Q: What does DFT (PBEsol) give for atomic sulfur adsorbed on the (111) surface of cubic nickel (space group #225) (vicinal (332) face without reconstruction, 11.3 Å terraces separated by close-packed B ledges (triangular microfacets), one S per 7.3 Å of ledge, occupying an hcp hollow at the centre of the terrace and bonding to 3 terrace Ni)?
A: The height relative to the unrelaxed terrace is 1.56 Å and the shortest S-Ni interatomic distance is 2.11 Å.

Q: What does DFT (PBEsol) give for the Al impurity on the (0001) surface of hexagonal elemental ruthenium (space group #194) (close-packed A step (square-faceted riser), non-reconstructed (01-19) vicinal with terraces of mean width 10.5 Å bounded alternately by A and B steps, Al dopant on an outermost-layer Ru site midway between steps, line density 1 per 8.1 Å of step)?
A: The height relative to the unrelaxed terrace is 0.08 Å and the shortest Al-Ru interatomic distance is 2.70 Å.

Task: estimate the DFT (PBEsol) result for the Ru impurity on the (111) surface of cubic copper (space group #225) ((332) vicinal, no reconstruction, step B (close-packed, triangular microfacet), 11.7 Å terraces, Ru_ad on the terrace, 1 Ru/7.6 Å of step).
Answer: height relative to the unrelaxed terrace 1.73 Å and shortest Ru-Cu interatomic distance 2.34 Å

Task: estimate the DFT (PBEsol) result for the W impurity on the (110) surface of cubic molybdenum (space group #229) (stepped (5 4 -1) surface without reconstruction, 11.5 Å terraces, steps parallel to [1-11], one first-layer Mo at the terrace center replaced by W for every 8.1 Å of step).
Answer: height relative to the unrelaxed terrace -0.10 Å and shortest W-Mo interatomic distance 2.63 Å

Task: estimate the DFT (PBEsol) result for the Cu impurity on the (111) surface of cubic platinum (space group #225) (copper adatom in a threefold fcc hollow of the terrace, coverage of one atom per 8.3 Å of step, on unreconstructed vicinal (332) with terraces of width 12.8 Å and close-packed B steps exposing triangular microfacets).
Answer: height relative to the unrelaxed terrace 1.86 Å and shortest Cu-Pt interatomic distance 2.47 Å